DFT results

TASK on r²SCAN geometries predicts that SnO2 (P42/mnm) doped on the O site at an atomic ratio Se/(Se + O) = 1.04% (5.7×10²⁰ cm⁻³) (periodic array of neutral dopants, at the undoped r2SCAN lattice, site symmetry m, no spin-orbit coupling) (remark: not checked against measurements; another form is close in energy, and other methods may prefer it) has a calculated mean energy of the second-lowest Se p level in the gap (above the valence band edge) of 0.70 eV, a calculated bottom of the second-lowest Se p level in the gap (above the valence band edge) of 0.70 eV, a calculated top of the second-lowest Se p level in the gap (above the valence band edge) of 0.71 eV, a filling of the second-lowest Se p level in the gap of 100 % and a share on Se of the second-lowest Se p level in the gap of 47 %.